RbK2InCl4 in P2/m, (001) plane strained biaxially by +1.5% | HISS | calculated band gap 4.6 eV
zinc(II) selenide (ZnSe) in P6_3/mmc | DFT (LDA) | density of states within about 0.2 eV of the Fermi level 0.165 states/eV per atom | mean Fermi velocity 3.880 10⁵ m/s | energy relative to the zinc blende structure 282.8 meV/atom
Zr2TaCN in C2 | DFT (LDA) | volume 14 Å³/atom
Sc3FeO in Pm-3m | DFT-r2SCAN | volume 16 Å³/atom
MnFe3Au2C2 in Pm | DFT-r2SCAN | energy of formation 0.1 eV/atom
Rb2SrOsO6 in Fm-3m | r2SCAN+D3(BJ) | volume 16 Å³/atom
Nb2PtAl3 in Cmmm, (001) plane strained biaxially by +2% | HISS | density of states within about 0.2 eV of the Fermi level 0.278 states/eV per atom | energy relative to the unstrained cell 6.671 meV/atom | mean in-plane stress, positive in tension 3.996 GPa
NaKSeO4 in I-4 | DFT-PBEsol (remark: without LO-TO splitting) | top optical phonon 841 cm-1